Ga$_2$NAs (#160) (external pressure of 3 GPa) was studied in HSE, where its calculated band gap equals 0.00 eV.
RbO (Immm) was studied in DSH, where its calculated band gap equals 5.88 eV.